{"formula": "wurtzite AlN with Mg on 8.33% of the cation sites and Zr on 8.33% of the cation sites", "case": "(0001) film at -2% biaxial strain, one quasi-random Al40Mg4Zr4N48 cell", "xc": "r²SCAN+rVV10", "remark": "not checked against measurements", "unit-cell parameter a [Å]": 3.111, "lattice constant c [Å]": 5.077}
{"formula": "gaseous Mn(OH)(CO)3", "case": "name: tricarbonyl(hydroxo)manganese", "xc": "ωB97M-V//ωB97X-D3(BJ)", "remark": "not checked against measurements; the double hybrid and the other functionals disagree", "ionisation energy (vertical) [eV]": 8.69, "vertical electron affinity [eV]": 0.81, "adiabatic electron affinity (AEA) [eV]": 1.34, "vertical detachment energy of the anion [eV]": 1.86}
{"formula": "gaseous SF6", "case": "name: sulfur hexafluoride", "xc": "binary-encounter-Bethe (BEB) theory on Hartree-Fock orbitals with an ωB97M-V threshold", "remark": "not checked against measurements; its ionization threshold is unsure", "500 eV total electron ionisation (EI) cross-section [Å²]": 5.17, "1000 eV total electron ionisation (EI) cross-section [Å²]": 3.35}
{"formula": "cobalt disilicide", "sg": "Fm-3m", "case": "fluorite phase, relaxed tensile test along [111], constant confining pressure of 8 GPa, σ and ε referenced to the hydrostatically compressed crystal", "xc": "RPBE", "remark": "past the first instability in r2SCAN", "tensile Cauchy stress σ at a strain of 25% [GPa]": 33.6, "tensile Cauchy stress σ at a strain of 27.5% [GPa]": 35.2, "tensile Cauchy stress σ at a strain of 30% [GPa]": 35.8, "tensile Cauchy stress σ at a strain of 32.5% [GPa]": 35.5, "tensile Cauchy stress σ at a strain of 35% [GPa]": 34.1}
{"formula": "trimolybdenum silicide", "sg": "Pm-3n", "case": "titanium substitutional on molybdenum (TiMo)", "xc": "RPBE + defect scattering theory", "remark": "not checked against measurements", "dρ_0/dc (c → 0) [μΩ cm per at.%]": 3.36}
{"formula": "gaseous Sc(SiH3)Cl2", "case": "name: dichloro(silyl)scandium", "xc": "ωB97X-D3(BJ)", "Hirshfeld charge of the scandium atom [e]": 0.65, "q_Hirshfeld(SiH3) [e]": -0.17, "Hirshfeld net atomic charge on each chlorine [e]": -0.24}
{"formula": "CuAu-type In₀.₅Ga₀.₅As", "case": "arsenic vacancy (VAs), In and Ga in alternate (001) planes (the real alloy is mostly random), charge +1, atom: In with 3 As at 2.68 to 2.75 Å and 1 In at 3.04 Å, 2.1 Å from the defect", "xc": "HSE06 ΔSCF on r²SCAN geometries", "remark": "such values missed their lab check, which had only other elements; one k-point can split like atoms by about 0.3 eV", "In 3d BE shift vs. pristine crystal [eV]": 0.17}
{"formula": "Si(100)-(2×1), with one Cl on each dimer atom", "case": "one impact of a neutral 25 eV Ar atom, incident along the normal, on a line that passes 1.91 Å from Si 1.2 Å below the top and 0.14 Å from Si 2.5 Å below the top, slab at 0 K, depths below the host's highest atom, negative above it", "xc": "r²SCAN molecular dynamics", "remark": "the slab is thin for this impact; one trajectory, not a mean", "projectile depth at 1.2 fs [Å]": -4.56, "projectile depth at 7.1 fs [Å]": -3.91, "projectile depth at 13 fs [Å]": -3.26, "projectile depth at 19 fs [Å]": -2.61, "projectile depth at 25.1 fs [Å]": -1.96, "projectile depth at 31.2 fs [Å]": -1.31}